Simulation summary

amorphous InGaZnO4, O atom (neighbours Zn at 2.02 Å (which has 4 O), In at 2.11 Å (5 O), In at 2.12 Å (5 O), In at 2.27 Å (5 O); 2.54 Å from the defect) at an O vacancy (charge +2; the missing O was bonded to 3 In; nearest metals In at 2.1 Å, In at 2.2 Å, In at 2.2 Å, Zn at 3.0 Å and In at 3.2 Å) | r²SCAN with a full core hole (remark: such values missed their lab check; a learned potential made the glass) | O K-edge absorption onset shift relative to the same atom without the defect: -0.39 eV | E_centroid(with defect) − E_centroid(without defect) for the same atom's O K-edge absorption: -0.35 eV